Computed values

formula  symmetry  method  absorption cross section per unit volume of a small sphere in water from 400 to 700 nm [μm²/μm³]  absorption cross section per unit volume of a small sphere in water from 700 to 1350 nm [μm²/μm³]
cubic TaMo2Cr  F-43m, cubic  r2SCAN  9.0  3.8
orthorhombic GdPd  Cmcm, orthorhombic  r2SCAN  20  7.3